First-principles data

Formula, Symmetry, Case, Method, Remark, Result
monoclinic (P21/c) HfO2 with La on 3.12% of cation sites and F on 1.56% of anion sites, -, "unstressed, disorder represented by a single Hf31LaO63F quasirandom cell", PBEsol, not checked against measurements, relative energy with respect to the ferroelectric Pca2_1 phase -52.1 meV per formula unit
Σ25(534)[11-2] symmetric tilt GB in bcc Fe, -, -, PBEsol, the same calculation in r2SCAN missed its lab check; the boundary has opposed moments, interfacial energy of the grain boundary 1.638 J m⁻²
InGaZnO4 with an amorphous structure, -, "O atom (of a hydroxyl; neighbours Zn at 2.03 Å (which has 4 O), In at 2.19 Å (5 O), Zn at 2.42 Å (5 O); H at 0.977 Å; 0.98 Å from the defect) at interstitial H (charge +1; as a hydroxyl; nearest metals Ga at 2.3 Å, Zn at 2.5 Å, Zn at 2.5 Å, In at 2.6 Å and Zn at 2.7 Å)", HSE06 ΔSCF on r²SCAN geometries, "a learned potential made the glass; without the cell's charged background, about 0.2 eV higher per unit of positive charge", O 1s binding energy relative to the average for oxygen in the defect-free film 1.45 eV
aqueous C2F3O2⁻ ion, -, "singlet; ligand, in any protonation state: trifluoroacetate", B3LYP-D4/C-PCM with no outer waters, -, zero-point energy (ZPE) 67.6 kJ/mol
wurtzite AlN with Sc on 50% of the cation sites, -, "stress-free, one quasi-random Al24Sc24N48 cell", r²SCAN+rVV10, -, static dielectric constant perpendicular to c at fixed strain 10.23; clamped static relative permittivity along the c axis 18.17
amorphous-phase As2Se3, -, "reaction As-Se + H2O → As-OH + H-Se of one molecule with one As-Se bond, attack on the As of one AsSe3 unit, at a 2.4 Å bond selected for a low-lying TS and product, leaving Se shared by 2 As at an angle of 86°", r²SCAN+rVV10, this method missed its lab check on reaction energies; a learned potential made the glass; the molecule falls apart with next to no barrier, "Gibbs energy of reaction Δ_rG (25 °C, all partial pressures 1 bar) 0.73 eV; Gibbs energy of reaction Δ_rG (400 °C, all partial pressures 1 bar) 1.32 eV; Gibbs energy of reaction Δ_rG (900 °C, all partial pressures 1 bar) 2.05 eV"
isolated neutral W–Os diatomic system, -, "lowest electronic state found, head-on collision, vs. center-of-mass energy", scalar-relativistic r²SCAN, "not checked against measurements; lacks spin-orbit coupling, which matters here", r_min at 1 eV 1.695 Å; r_min at 3 eV 1.654 Å; r_min at 10 eV 1.555 Å; r_min at 30 eV 1.406 Å; r_min at 100 eV 1.195 Å
dissociation of rearranged CrO2Cl2⁺ into CrO2Cl⁺ and Cl in the gas phase, -, -, ωB97M-V//ωB97X-D3(BJ), "not checked against measurements; unsure, as CCSD(T) disagrees; the double hybrid and the other functionals disagree", ΔE of dissociation at 0 K 2.35 eV
LaOs2B2, Fddd, "r2SCAN structure, axes a < b < c", HSE06 + Boltzmann transport with a constant relaxation time, the same calculation in r2SCAN missed its lab check on Hall coefficients for a constant mean free path; the mean Hall coefficient's sign depends on the scattering that is assumed; so anisotropic that a polycrystal's value can lie far from the mean, weak-field ordinary Hall coefficient at 295 K with the magnetic field along the a axis -2.66 ×10⁻¹⁰ m³/C; ordinary low-field Hall coefficient R_H for B ∥ b at 295 K (negative for electrons) -2.43 ×10⁻¹⁰ m³/C; ordinary part of the weak-field Hall coefficient at 295 K for H//c (R_H < 0 if electron-like) -3.71 ×10⁻¹⁰ m³/C; directional mean of the ordinary Hall coefficient for ω_cτ ≪ 1 at 295 K (R_H < 0 for electrons) -2.93 ×10⁻¹⁰ m³/C
Si2N2O, Cmc21, "vacancy of O next to a vacancy of O, charge -1, spin 1/2, about Cs symmetry, nucleus: Si with 3 N at 1.76 to 1.83 Å and 1 Si at 2.44 Å, with the most spin, mean of 2 alike", r²SCAN on HSE06 geometries, -, Voronoi atomic spin population ρ 0.167 electrons
GaN:Zn (P6₃mc) with [Zn] = 9.2×10²⁰ cm⁻³ (2.08% of Ga sites), -, "periodic dopants in the neutral charge state, lattice vectors of the r2SCAN-relaxed undoped host, spin-orbit effects omitted", TASK on r²SCAN geometries, the same calculation in HSE06 missed its lab check, theoretical Δ(E_C − E_V) on doping for the host-like band edges -0.061 eV
amorphous Si3N4 slab terminated by NH2 (4.3 nm⁻²) and NH (4.3 nm⁻²), -, "surface N atom (bonded to 2 H and Si, and to Si of the adsorbate; 0.9 Å below the adsorbate-free surface's top heavy atom) beside intact adsorbed SiH2Cl2, adsorption density 0.86 nm⁻²", HSE06 ΔSCF on r²SCAN+rVV10 geometries, "its lab check passed, but had no case like this; one small patch, and a learned potential made the glass; the surface is metastable, as it has a lower form", "N 1s BE (vs. E_vac of the adsorbate-free surface, one-point calibration to experiment) 403.34 eV; N 1s binding energy shift relative to the substrate peak 2.26 eV"
rutile-type TiO2 with 1 substitutional Al on the Ti sublattice and 1 interstitial H per 8-formula-unit cell, -, "most stable candidate in the search, (101) layer of P1 symmetry locked in plane to the MoO2 lattice", r²SCAN+rVV10, not checked against measurements; for one orientation of the dopants, effective CN of Ti atoms 5.2; Δr_max(Ti) from the ideal site 0.30 Å; Δr_max(O) from the ideal site 0.14 Å; average H–ligand bond length 0.974 Å; shortest bond distance involving hydrogen 0.974 Å; effective CN of H atoms 1
vacuum-separated ZrO2 (111) slab containing 2 cation planes and constructed from the non-centrosymmetric orthorhombic structure (space group Pca2_1), -, "c-axis polarization, per 46 Å² cell: 1 extra F⁻ on the positive side, 1 F in place of O on the negative side", PBEsol on r²SCAN+rVV10 geometries, not checked against measurements, "E_surf (mean of both faces, relative to the crystal and free HF and H2O at 0 K) 0.75 J m⁻²; total energy referenced to the monoclinic (P21/c) bulk crystal and isolated HF and H2O at T = 0 K 584.6 meV per cation; energy of the uncleaved crystal above the bulk monoclinic phase (space group P21/c) 52.3 meV per cation; reaction energy per pair of surface charges added to the bare film, consuming HF and releasing H2O (negative = favorable) -2.428 eV; vacuum level of the positively polarized surface relative to the negatively polarized surface 0.52 eV"
amorphous In-Ga oxide (In:Ga = 1:5), -, "Ga atom (bonded to 4 O and 1 H; to 4 O without the defect; 2.04 Å from the defect) at an O vacancy holding one H (charge -1; as H on metal; the missing O was bonded to 3 Ga; nearest metals Ga at 2.1 Å, Ga at 2.2 Å, Ga at 2.3 Å, Ga at 3.1 Å and Ga at 3.7 Å)", HSE06 on r²SCAN geometries, "such values missed their lab check; a learned potential made the glass; metals trap two of the electrons, and in HSE06 such forms are almost never as stable as charge +1; includes a lasting rearrangement of the glass", gallium-71 quadrupolar coupling C_Q 19.6 MHz
metallic rhodium, "Fm-3m, cubic", "O-O pair (interstitial O), supercell with 108 lattice sites", r2SCAN, "not checked against measurements; the interaction reaches far, so further shells and periodic images may matter", binding energy of the lowest-energy configuration found (positive = attractive) 0.305 eV
Sc substituting for Al at the asymmetric 35.4° grain boundary (1 -4 1)/(-11 -4 5) (Σ27) in L12 Al3Sc, -, most favorable arrangement found at an antisite density of 1.88 nm⁻², LAK + Landauer transport, the same calculation in r2SCAN missed its lab check on pure metals' clean boundaries, AR 1.87 fΩ m²; mean reflection coefficient for electrons arriving from the (1 -4 1) grain 52.2 %; mean reflection coefficient for electrons arriving from the (-11 -4 5) grain 51.0 %; Landauer G/A 0.2756 ×10¹⁵ S/m²
the aqueous cleavage of the Si-Ge bond of Si(GeH3)(OH)2-GeH3 (a cluster model of SiGe) by HF2⁻, -, "3 further explicit waters, etchant at 1 mol/L, associative path", LC-ωPBE-D3(BJ)/SMD//B3LYP-D4, this method missed its lab check; ωB97M-V's barriers for Ge and SiGe are far above those from measured etch rates, activation free energy at 25 °C (largest rise from the reactants or any earlier minimum) 61.2 kJ/mol; log10 of the per-bond transition state theory rate in s⁻¹ at 25 °C in 1 M etchant 2.1
"H-covered 4H-SiC(000-1) with bilayer steps, apart from the reacting sites", -, "reaction C2H2(g) → C2H2* (addition to dangling bonds; one C atom bonds to each site) at two neighbouring atoms of a step's edge (bare Si and bare Si), slab model with a 2.62 nm² lateral cell", RPBE//r²SCAN+rVV10, r2SCAN+rVV10 missed its lab check on barriers; a spin crossing wasn't calculated; a structure isn't fully relaxed; its electronic state is in doubt, "E_a (relative to an intermediate) 0.09 eV; transition-state energy relative to the separated reactants 0.17 eV; reverse reaction barrier 3.48 eV; energetic span δE, max(E_j − E_i) with state j after state i 0.17 eV"
reaction Co(acac)3* + H* → Co(acac)2* + Hacac* on Si-terminated CoSi2(111), -, "Hacac: acetylacetone (enol), acac: acetylacetonate", harmonic transition-state theory on r²SCAN+rVV10//rev-vdW-DF2, "the same calculation in rev-vdW-DF2 missed its lab check on barriers; the path may rise further; only an estimate, as no saddle converged", "log10 of the forward rate constant in s⁻¹ at 200 °C, per site at unit coverages 2.2; log10 of the forward rate constant in s⁻¹ at 300 °C, per site at unit coverages 4.4; log10 of the forward rate constant in s⁻¹ at 400 °C, per site at unit coverages 5.9; log10 of the reverse rate constant in s⁻¹ at 300 °C, per site at unit coverages -1.2"
OH⁻-mediated Si–N bond breaking in the Si(NH2)2F-NH2 cluster model of silicon nitride in water, -, "3 additional explicit H₂O, etchant at 1 mol L⁻¹, associative reaction path", LC-ωPBE-D3(BJ)/SMD//B3LYP-D4, this method missed its lab check, "ΔG(INT4) vs. separated reactants (adduct, 25 °C) -2.5 kJ/mol; G_rel of the product complex (25 °C, reference: infinitely separated reactants) -33.8 kJ/mol"
gaseous IrS3, -, name: iridium trisulfide, PBE0-D3(BJ)//ωB97X-D3(BJ), not checked against measurements; lacks the spin-orbit correction, adiabatic IP (cation undergoes rearrangement) 9.02 eV
gaseous SnMe2(NH2), -, name: amidodimethyltin, binary-encounter-Bethe (BEB) theory on Hartree-Fock orbitals with an ωB97M-V threshold, not checked against measurements, total electron ionization cross section at 50 eV 12.4 Å²; total electron ionization cross section at 70 eV 12.8 Å²; total electron ionization cross section at 100 eV 12.2 Å²; total electron ionization cross section at 200 eV 9.37 Å²; total electron ionization cross section at 500 eV 5.36 Å²; total electron ionization cross section at 1000 eV 3.22 Å²
clean (0001) facet of Ru, -, "reaction Ru(tmm)(CO)3 → C7H5O3Ru* + H* (by C-H scission; Ru(tmm)(CO)3 = tricarbonyl(trimethylenemethane)ruthenium) at a full inhibitor layer of CF3COOH (bound by CF3COOH → C2O2F3* + ½ H2; 6.3 per nm²), less one molecule per cell,, 1.57 nm² slab cell, gas phase at 10 Pa", transition-state theory on optB88-vdW//r²SCAN+rVV10, "not checked against measurements; from a constrained structure, not a true saddle; the inhibitors move aside, over an unknown barrier; the top may be a constrained point on the way into the layer; with estimated vibrations", "Arrhenius parameter E_a for the rate constant from the adsorbed state at 250 °C 2.31 eV; common logarithm of the forward reaction rate coefficient (per second, from the adsorbed state) at 250 °C -10.2; lg(k_rev/s⁻¹), T = 250 °C -1.6; log10 of the reaction probability per surface collision at 250 °C -24.7"